Nd2O2Se (space group P-3m1, trigonal) by r2SCAN -> formation energy per atom -3.32 eV atom⁻¹
KNb6Se8 (space group P-6) by r2SCAN -> formation energy per atom -1.09 eV atom⁻¹